N DB with three Ga back bonds near the SiO₂/(11̄00) GaN interface, 0.9 Å deep in GaN, measured from interface 2 | HSE (remark: one site in one model; shallow levels aren't counted) | stable charge with the Fermi level at the VBM of GaN 0.00 e | stable charge with the Fermi level at the CBM of GaN -1 e